crystal	case	method	remark	result
(001)Si/Si<sub>4</sub>O<sub>5</sub>N<sub>2</sub> structure	Si atom (bonded to 3 O at 1.59 to 1.73 Å and 1 N at 1.68 Å; 1.8 Å from the defect's centre; 1.4 Å into the amorphous Si4O5N2 from the interface) at an N vacancy (charge +1; 1.9 Å into the amorphous Si4O5N2 from the interface) in a stack	HSE06 ΔSCF	atoms' shifts narrowly missed their lab check; one small model of the interface; atoms move off their sites; the frozen core made Si's shifts 12% too large in test molecules; includes this model's interface dipole	ΔE<sub>B</sub>(Si 2p) referenced to the mean E<sub>B</sub> inside the Si without the defect 4.24 eV
HfO2/SiO2 on Si(001)	Si atom (bonded to 1 O at 1.69 Å and 3 Si at 2.34 to 2.54 Å; 1.3 Å from the defect's centre; 0.5 Å into the Si from the Si/SiO2 interface at the channel's lower face) at an O vacancy (charge 0; 0.2 Å into the Si from the Si/SiO2 interface at the channel's lower face) in a stack	r²SCAN ΔSCF on HSE06 geometries	atoms' shifts narrowly missed their lab check; one small model of the interface; the frozen core made Si's shifts 12% too large in test molecules	ΔE<sub>B</sub>(Si 2p) referenced to the mean E<sub>B</sub> inside the Si without the defect 1.24 eV
sandwich of non-crystalline SiO<sub>2</sub> between TiN(001) slabs (oxygen content raised by 1.7 atoms per nm²)	Si atom (bonded to 3 O at 1.62 to 1.68 Å and 1 Si at 2.46 Å; 1.4 Å from the defect's centre; 3.5 Å into the amorphous SiO2 from the electrode's outer plane) at an O vacancy (3.9 Å into the amorphous SiO2 from the electrode's outer plane) in a stack	LAK ΔSCF on r²SCAN geometries	atoms' shifts narrowly missed their lab check; one small model of the interface; the shift's zero is unsure by a few tenths of an eV; the frozen core made Si's shifts 12% too large in test molecules	Si 2p core-level shift (CLS) referenced to the average binding energy 3 to 5.5 Å from the metal in amorphous SiO<sub>2</sub> with the defect absent -1.27 eV
Al<sub>2</sub>O<sub>3</sub> on (0001)-oriented SiC (4H polytype)	Si atom (bonded to 1 H at 1.79 Å and 4 C at 1.90 to 1.95 Å; bonded to the added H; 5.8 Å into the 4H-SiC from the interface at the Si face (0001) of 4H-SiC) at interstitial H (charge -1; 5.2 Å into the 4H-SiC from the interface at the Si face (0001) of 4H-SiC) in a stack	r²SCAN ΔSCF on HSE06 geometries	atoms' shifts narrowly missed their lab check; one small model of the interface; the frozen core made Si's shifts 12% too large in test molecules	Si 2p core-level shift (CLS) referenced to the same atom in the defect-free cell -0.52 eV